Q: What does r2SCAN meta-GGA give for CPbTiV in P3̄m1?
A: The E_f is -0.47 eV atom⁻¹.

Q: What does r²SCAN+U give for Li₃Mn₃O₁₀Ti₂ in P1̄?
A: The E_f is -2.50 eV atom⁻¹.